Within r2SCAN+rVV10, a surface O atom (bonded to H and Si, and to In of the adsorbate; donating an H bond to O; 1.3 Å below the adsorbate-free surface's top heavy atom) beside intact adsorbed InMe3 on amorphous SiO2 with 4.1 OH per nm² (coverage 0.69 per nm²) (remark: one small patch, and a learned potential made the glass; the surface is metastable, as it has a lower form) is found to have a length of the O–H bond of 0.97 angstrom, a length of the O–Si bond of 1.64 angstrom, an O(surface)-In(adsorbate) bond distance of 2.48 angstrom and a H···O distance of the donated hydrogen bond of 2.28 angstrom.

A surface O atom (bonded to 2 H and Al; 0.1 Å below the adsorbate-free surface's top heavy atom) beside intact adsorbed MoF6 on amorphous Al2O3 with 7.2 OH per nm² (coverage 0.90 per nm²) was studied in r2SCAN+rVV10 (remark: one small patch, and a learned potential made the glass; the surface is metastable, as it has a lower form; includes a rearrangement of the slab; at best metastable, as a reacted form is lower; a bond of the surface opens), where its length of the O–H bond equals 0.96 angstrom and its length of the O–Al bond equals 1.97 angstrom.

A surface O atom (bonded to H and Hf, and to Zn of the adsorbate; 0.1 Å above the adsorbate-free surface's top heavy atom) beside the adsorbed product of the step O-H* + ZnEt2 → O-ZnEt* + C2H6 on hydroxylated m-HfO2(-111) with terminal and bridging OH coverages of 2.3 and 2.3 nm⁻² (adsorbate coverage of 0.76 per nm²) was studied in r2SCAN+rVV10 (remark: the product may have lower forms), where its length of the O–H bond equals 0.96 angstrom, its length of the O–Hf bond equals 2.09 angstrom and its O(surface)-Zn(adsorbate) bond distance equals 2.09 angstrom.